AlB2-type WB2 (space group P6/mmm, no. 191)
functional: PET-OMat-S (machine-learned potential)
remark: without LO-TO splitting
ω_max(Γ): 814 cm^-1

Ni2 Pd1 Pt1 Si4 Ti4 (space group Pm, no. 6)
functional: MACE-MPA-0 (machine-learned potential)
remark: without LO-TO splitting
ω_max(Γ): 352 cm^-1

Fe3 Te4 (space group C2/m, no. 12)
functional: PET-OMat-S (machine-learned potential)
remark: not the ground state; without LO-TO splitting
ω_max(Γ): 250 cm^-1

Cu4 P3 Sr1 (space group P4/mmm, no. 123)
functional: PET-OMat-S (machine-learned potential)
remark: without LO-TO splitting
ω_max(Γ): 317 cm^-1

F6 Ga1 In1 Pb1 (space group P312, no. 149)
functional: PET-MAD-S 1.6 (machine-learned potential)
remark: without LO-TO splitting
ω_max(Γ): 499 cm^-1

Cu1 S2 Y1 (space group P-4m2, no. 115)
functional: PBEsol
remark: without LO-TO splitting
ω_max(Γ): 316 cm^-1

Si1 Ta1 V1 (space group P-62m, no. 189)
functional: PET-OMat-S (machine-learned potential)
remark: without LO-TO splitting
ω_max(Γ): 470 cm^-1

Ti4Pd4Cu4Ga2AlIn (space group I-42m)
functional: PET-OMAD-S (machine-learned potential)
remark: without LO-TO splitting
ω_max(Γ): 313 cm^-1

Cu3 Pt5 (space group Cmmm, no. 65)
functional: HSE06
remark: without LO-TO splitting
ω_max(Γ): 216 cm^-1

C4H12I4N2 (space group P-1, no. 2)
functional: r²SCAN
remark: without LO-TO splitting
ω_max(Γ): 3237 cm^-1

Al1 Fe2 Sc2 (space group Immm, no. 71)
functional: PBEsol
remark: without LO-TO splitting
ω_max(Γ): 362 cm^-1

Fe3 Mn1 Pd1 Pt1 (space group Pmm2, no. 25)
functional: PET-OMat-S (machine-learned potential)
remark: without LO-TO splitting
ω_max(Γ): 252 cm^-1

Co1 Ge1 Ni3 Ru2 Si5 (space group P4mm, no. 99)
functional: MACE-MPA-0 (machine-learned potential)
remark: without LO-TO splitting
ω_max(Γ): 363 cm^-1

Y3CoAl3Si2 (space group P-62m)
functional: SevenNet-0 (machine-learned potential)
remark: without LO-TO splitting
ω_max(Γ): 275 cm^-1

Ti3TaMg2C2 (space group P3m1)
functional: PBEsol
remark: without LO-TO splitting
ω_max(Γ): 671 cm^-1

Co2 Rh2 Ru3 (space group R-3m, no. 166)
functional: MACE-MPA-0 (machine-learned potential)
remark: without LO-TO splitting
ω_max(Γ): 229 cm^-1

Mg4 S2 Se1 Te1 (space group P3m1, no. 156)
functional: PBEsol
remark: without LO-TO splitting
ω_max(Γ): 357 cm^-1

Cu1 Ga1 Pd2 (space group P4/mmm, no. 123), +1.6% biaxial strain in the (001) plane, other dimensions held
functional: PBEsol
remark: without LO-TO splitting
ω_max(Γ): 214 cm^-1

VCrP (space group P-31m)
functional: SevenNet-l3i5 (machine-learned potential)
remark: doubtful: it relaxed to a cell whose proportions differ from the given one's by over 8%; without LO-TO splitting
ω_max(Γ): 587 cm^-1

La2 Sb1 Te1 (space group Imma, no. 74)
functional: MACE-MPA-0 (machine-learned potential)
remark: without LO-TO splitting
ω_max(Γ): 134 cm^-1

Cd3 Hg1 S2 Se2 (space group R3m, no. 160)
functional: PET-OMat-S (machine-learned potential)
remark: without LO-TO splitting
ω_max(Γ): 266 cm^-1

In2Al3P5 (space group R3m)
functional: PET-OMat-S (machine-learned potential)
remark: without LO-TO splitting
ω_max(Γ): 455 cm^-1

Al3 Cu2 Zn1 (space group P4/mmm, no. 123)
functional: SevenNet-0 (machine-learned potential)
remark: doubtful: it relaxed to a cell whose proportions differ from the given one's by over 8%; without LO-TO splitting
ω_max(Γ): 370 cm^-1

La1 P1 (space group Fm-3m, no. 225), on the lattice of AmP
functional: HSE06
remark: without LO-TO splitting
ω_max(Γ): 196 cm^-1

C4H4AlI3N2 (space group P-1, no. 2)
functional: PET-MAD-S 1.6+D3(BJ) (machine-learned potential)
remark: without LO-TO splitting
ω_max(Γ): 3181 cm^-1

Hg2 Pb3 S4 Se1 (space group R3m, no. 160)
functional: PET-OMat-S (machine-learned potential)
remark: without LO-TO splitting
ω_max(Γ): 225 cm^-1

Ga3 Ru7 (space group C2/m, no. 12)
functional: PBEsol
remark: without LO-TO splitting
ω_max(Γ): 266 cm^-1

C26H17F2NO4 (space group P-1, no. 2)
functional: SevenNet-0+D3(BJ) (machine-learned potential)
remark: doubtful: the cell isn't fully relaxed; without LO-TO splitting
ω_max(Γ): 3296 cm^-1

Hf1 O4 Ti1 (space group P-421m, no. 113), +0.5% biaxial strain in the (001) plane
functional: PBEsol
remark: without LO-TO splitting
ω_max(Γ): 791 cm^-1

RbMgAgTe2 (space group I-4m2)
functional: PBEsol+D3(BJ)
remark: without LO-TO splitting
ω_max(Γ): 273 cm^-1

Ag1 C1 N1 Te1 (space group Pnnm, no. 58)
functional: MACE-MPA-0 (machine-learned potential)
remark: without LO-TO splitting
ω_max(Γ): 2176 cm^-1

Ag1 B1 Ge4 N4 (space group P-43m, no. 215)
functional: PBEsol
remark: without LO-TO splitting
ω_max(Γ): 1040 cm^-1